Calculated properties

At the DFT (PBEsol) level, La1 O1 Ru1 Si1 (P4/nmm, tetragonal) shows an atomic volume of 17.6 Å³ per atom. According to DFT (r2SCAN), Bi1 In1 Mg1 O6 Zn1 (R3, rhombohedral) has an atomic volume of 11.8 Å³ per atom.